LaZr8 (I4/mmm) by LDA (remark: doubtful: it includes the strain energy of another functional's geometry) => formation energy 0.11 eV per atom
SrCaCoMoO6 (I-4) by MS-PBEl (remark: doubtful: it includes the strain energy of another functional's geometry) => formation energy -2.18 eV per atom
Sr5O4 (I4/m) by r2SCAN => formation energy -2.56 eV per atom
YTi2Co3 (P4/mmm) by HSE06 (remark: doubtful: it includes the strain energy of another functional's geometry) => formation energy -0.07 eV per atom